Calculated properties

| Crystal | Symmetry | Method | Density of states within about 0.2 eV of the Fermi level [states/eV per atom] |
|---|---|---|---|
| tetragonal Ti<sub>5</sub>Ir<sub>4</sub>Al | #123 | SCAN+rVV10 | 0.939 |